Compound  Space group  Case  Method  Remark  Result  experimental value
alpha-gallium oxide  -  +0.75% shear strain between [0001] and [11-20]  PBEsol  -  energy relative to the unstrained cell 0.141 meV/atom; shear stress 0.603 GPa  -
NiPtRhMn  Pmmm  -  r2SCAN  -  density of states within about 0.2 eV of the Fermi level 1.013 states/eV per atom; mean Fermi velocity 3.141 10⁵ m/s; spin polarisation near the Fermi level 8.42 %; largest spin moment on one atom 3.744 μB  -
ordered Zr0.5Ti0.5O2  Pmmm  -2.4% uniaxial strain along [010]  r2SCAN  -  longest distance from O to its first shell of neighbours 2.074 Å; mean transverse strain 0.353 %  -
Sr2MgAsPO8  R3m  -  r2SCAN  -  mean electron mass 0.44 m_e  -
PbPd7Sb2  Fmmm  -  PET-OMat-S (machine-learned potential)  -  volume 18.8 Å³/atom  -
hafnium triselenide  P2_1/m  -1% uniaxial strain along [100]  TM  -  calculated band gap 0.43 eV  unstrained HfSe3 (ZrSe3 type, P21/m): optical gap 1.02 eV (diffuse reflectance spectroscopy)
CoNi2Mn  I4/mmm  -  PBEsol  -  density of states within about 0.2 eV of the Fermi level 1.373 states/eV per atom; mean Fermi velocity 1.983 10⁵ m/s; spin polarisation near the Fermi level 30.39 %; shear modulus (Hill average) 106.2 GPa; Young's modulus (Hill average) 270.7 GPa; elastic constant C11 256.0 GPa  -
FeLiN  Pmn2_1  -  AM05+SOC  -  density of states within about 0.2 eV of the Fermi level 0.376 states/eV per atom  -
AlIr4Nb  F-43m  -  PET-OMat-S (machine-learned potential)  without LO-TO splitting  top optical phonon 289 cm-1  -
Fe2BiF9  P321  on the lattice of BiCo2F9  r2SCAN  -  net moment 0.83 μB/atom  -
wolframite-type GaTaO4  P2/c  +2% biaxial strain in the (010) plane, other dimensions held  r2SCAN  doubtful  hole mass (harmonic mean over directions) 3.046 m_e  -
AlPd2Zr  P6_3/mmc  -  PET-OMAD-S (machine-learned potential)  -  lowest optical phonon at the zone centre (negative if imaginary) 81.55 cm⁻¹  -